DFT results

Formula	Space group	Method	Calculated band gap [eV]
MoB$_{6}$O$_{12}$	R$\bar{3}$, No. 148	r2SCAN+rVV10	2.88
LiMg2AlTeSe3	R-3m	HSE06 hybrid DFT	1.66
CsAlGeO$_{4}$	Pmma, No. 51	r2SCAN meta-GGA	2.77
Mg$_{3}$Be$_{8}$Al$_{6}$Ge$_{2}$N$_{16}$	P$\bar{3}$m1, No. 164	HSE06 hybrid DFT	4.08
AgZn$_{2}$AlO$_{4}$	I$\bar{4}$2m, No. 121	HSE06 hybrid DFT	1.92
warwickite-type MgScO(BO$_{3}$)	-	HSE06 hybrid DFT	5.79
TlLaSe$_{2}$	P6$_{3}$/mmc, No. 194	r2SCAN meta-GGA	2.04
YIn3N4	I-42m	HSE06+D3	1.89
CoSn$_{3}$Br$_{3}$	P2$_{1}$/m, No. 11	r2SCAN+rVV10	0.00
Rb$_{16}$W$_{7}$O$_{29}$	P1, No. 1	HSE06 hybrid DFT	2.66
BiCu$_{2}$SbS$_{4}$	Pmn2$_{1}$, No. 31	r2SCAN+rVV10	0.86
Tl6HgTcP8O16F16	C2/m	r2SCAN+rVV10	1.76